Calculated properties

We ran r2SCANh on CuScS2 (space group #156) and found that its total magnetic moment per atom is 0.0 Bohr magnetons per atom. We ran r2SCAN meta-GGA on Sr3SnS (space group #62) and found that its total magnetic moment per atom is 0.0 Bohr magnetons per atom. We ran revTPSS on ScZr4Pd5Pt10 (space group #123) and found that its total magnetic moment per atom is 0.0 Bohr magnetons per atom. We ran r2SCAN meta-GGA on Na4ScAs (space group #129) and found that its total magnetic moment per atom is 0.0 Bohr magnetons per atom. We ran r2SCAN meta-GGA on Y5ZnSb4 (space group #87) and found that its total magnetic moment per atom is 0.0 Bohr magnetons per atom. We ran r2SCAN+rVV10 on tin monosulfide (space group #198) and found that its total magnetic moment per atom is 0.0 Bohr magnetons per atom. We ran r2SCAN meta-GGA on CaAg2Si2 (space group #139) and found that its total magnetic moment per atom is 0.0 Bohr magnetons per atom. We ran r2SCAN+U on ZnNi2SeO6 (space group #148) and found that its total magnetic moment per atom is 0.0 Bohr magnetons per atom. When Zr4Ti4Re (space group #146) is calculated with r2SCAN meta-GGA, the total magnetic moment per atom is 0.0 Bohr magnetons per atom. When CuAlSi2P4 (space group #82) is calculated with HSE06 hybrid DFT, the total magnetic moment per atom is 0.0 Bohr magnetons per atom. We ran r2SCAN meta-GGA on TeSe (space group P1) and found that its total magnetic moment per atom is 0.0 Bohr magnetons per atom. We ran r2SCAN meta-GGA on LuCuTe2 (space group #156) and found that its total magnetic moment per atom is 0.0 Bohr magnetons per atom. When SrCdO2 (space group #141) is calculated with r2SCAN meta-GGA, the total magnetic moment per atom is 0.0 Bohr magnetons per atom. We ran r2SCAN meta-GGA on HgPb2 (space group #164) and found that its total magnetic moment per atom is 0.0 Bohr magnetons per atom. When NiGa2O4 (space group Imma) is calculated with r2SCAN+U, the total magnetic moment per atom is 0.0 Bohr magnetons per atom. When ordered Ge0.5Si0.5As (space group #10) is calculated with r2SCAN meta-GGA, the total magnetic moment per atom is 0.0 Bohr magnetons per atom. We ran r2SCAN meta-GGA on TlAuS (space group #64) and found that its total magnetic moment per atom is 0.0 Bohr magnetons per atom. When LiZnSc7Ge4Mo12S42 (space group #143) is calculated with r2SCAN meta-GGA, the total magnetic moment per atom is 0.0 Bohr magnetons per atom. When InGaAlBiSb2 (space group P3m1) is calculated with r2SCAN meta-GGA, the total magnetic moment per atom is 0.0 Bohr magnetons per atom. We ran r2SCAN meta-GGA on Ni7Be4Zn2Si (space group #123) and found that its total magnetic moment per atom is 0.0 Bohr magnetons per atom. When La2YTa3O12 (space group #15) is calculated with HSEsol, the total magnetic moment per atom is 0.0 Bohr magnetons per atom. When Ni3PtZn4 (space group #47) is calculated with r2SCAN meta-GGA, the total magnetic moment per atom is 0.0 Bohr magnetons per atom. We ran HSE06+D3 on antimony selenide (space group #62) and found that its total magnetic moment per atom is 0.0 Bohr magnetons per atom. When Ba4As2Se (space group #122) is calculated with r2SCAN+rVV10, the total magnetic moment per atom is 0.0 Bohr magnetons per atom. We ran r2SCAN+U on Mg(VO)2(PO4)2 (space group P21/c) and found that its total magnetic moment per atom is 0.0 Bohr magnetons per atom. When Ba2LaNbO6 (space group #12) is calculated with r2SCANh, the total magnetic moment per atom is 0.0 Bohr magnetons per atom. We ran r2SCAN meta-GGA on disilicon dinitride oxide (space group #36) and found that its total magnetic moment per atom is 0.0 Bohr magnetons per atom. We ran r2SCAN meta-GGA on CsIn5(TeO3)4I4Br4 (space group #1) and found that its total magnetic moment per atom is 0.0 Bohr magnetons per atom. We ran r2SCAN+rVV10 on rhombohedral K2Sn2O3 and found that its total magnetic moment per atom is 0.0 Bohr magnetons per atom. When Rh3In3Ge4 (space group #229) is calculated with r2SCAN meta-GGA, the total magnetic moment per atom is 0.0 Bohr magnetons per atom. We ran r2SCAN meta-GGA on ordered Ba0.75Sr0.25Si2 (space group #164) and found that its total magnetic moment per atom is 0.0 Bohr magnetons per atom. We ran r2SCAN+rVV10 on Ba2AuAs (space group #166) and found that its total magnetic moment per atom is 0.0 Bohr magnetons per atom.